Calculated properties

crystal & space group & case & method & remark & result \\
\hline
amorphous oxide of Ga and Zn in the atomic ratio 5:1 & - & O atom (bonded to 2 Ga and 2 Zn; to 1 Ga and 2 Zn without the defect; 3.89 Å from the defect) at an O vacancy holding two H (charge +2; as one H on metal and a hydroxyl; the missing O was bonded to 3 Ga; nearest metals Ga at 1.6 Å, Ga at 2.6 Å, Ga at 3.0 Å, Ga at 3.3 Å and Ga at 3.3 Å) & DFT (r2SCAN) & not checked against measurements; a learned potential made the glass; without the cell's charged background, about 0.2 eV higher per unit of positive charge; with the core hole its sign may differ & initial-state O 1s core-level binding energy shift relative to the O average in the defect-free film 0.12 eV; initial-state contribution to the O 1s binding energy shift, referenced to the same atom with no defect present 0.78 eV \\
m-hafnium oxide & - & Sr_Hf-Liᵢ complex, M_tot = 1 μ_B at q = 0, M_tot = 0 μ_B at q = -1, metastable state at q = -1 & DFT (r2SCAN) & one charge is never the lowest (negative U); this method missed its lab check & (0/-) charge transition level above the VBM 0.33 eV; (0/-) charge transition level below the CBM 4.25 eV \\
cubic hafnium nitride & #225 & Cl bound to the Hf vacancy, 6 N and 4 Hf around the chlorine atom & r²SCAN+rVV10 on rescaled r²SCAN geometries & not checked against measurements; the small cell strains the interstitial, raising its energy & binding energy of interstitial chlorine to the vacancy excluding ZPE (positive for attraction) 4.09 eV; energy released when the vacancy captures an interstitial Cl atom (positive if exothermic, with r²SCAN zero-point correction) 4.10 eV \\
gaseous Ta(OH)4 & - & name: tetrahydroxotantalum & binary-encounter-Bethe (BEB) theory on G0W0 levels//ωB97X-D3(BJ) & not checked against measurements & total electron impact ionisation cross-section at 8 eV 0.192 Å²; total electron impact ionisation cross-section at 10 eV 0.470 Å²; total electron impact ionisation cross-section at 12 eV 0.786 Å²; total electron impact ionisation cross-section at 15 eV 2.27 Å²; total electron impact ionisation cross-section at 20 eV 5.00 Å²; total electron impact ionisation cross-section at 30 eV 8.86 Å² \\
amorphous oxide of In and Ga in the atomic ratio 1:5 & - & Ga atom (bonded to 5 O; 2.43 Å from the defect) at interstitial H (charge -1; as a hydroxyl; nearest metals Ga at 2.4 Å, In at 2.6 Å, Ga at 2.6 Å, Ga at 2.9 Å and In at 3.2 Å) & DFT (r2SCAN) & not checked against measurements; a learned potential made the glass; metals trap two of the electrons, and in HSE06 such forms are almost never as stable as charge +1; includes a lasting rearrangement of the glass; without the cell's charged background, about 0.2 eV higher per unit of positive charge; with the core hole its sign may differ & initial-state Ga 1s core-level binding energy shift relative to the Ga average in the defect-free film 0.46 eV; initial-state contribution to the Ga 1s binding energy shift, referenced to the same atom with no defect present 0.25 eV \\
loss of one I atom from adsorbed CH₃CH₂I to the Ru(0001) surface, leaving C₂H₅* and I*, at a CO precoverage of 9.8 per nm² & - & supercell area of 1.02 nm² & harmonic transition-state theory on RPBE//rev-vdW-DF2 & any barrier to entering the layer is left out & log10 of the reactive sticking probability at 300 °C, assuming no blocking by the layer -16.2 \\
thermal atomic layer deposition of Ir on Ir(100) from IrF₆ and SiH₄, with IrF₆ dosed first & - & doses: 10 Pa for 2 s then 100 Pa for 10 s, with 5 s purges & a mean-field microkinetic model on RPBE//rev-vdW-DF2 (worse than guessing on published processes) & this model missed its lab check; some by-products' volatility is assumed; near this end, etching may be this functional's error & high-temperature end of the ALD window for a scan from 50 to 400 °C 275 °C \\
amorphous oxide of Ga and Zn in the atomic ratio 1:1 & - & Ga atom (bonded to 4 O at 1.81 to 1.92 Å), defect-free quenched configuration #5 & r²SCAN with semicore states & such values missed their lab check; a learned potential made the glass & ⁷¹Ga NMR quadrupolar coupling parameter C_Q -25.5 MHz \\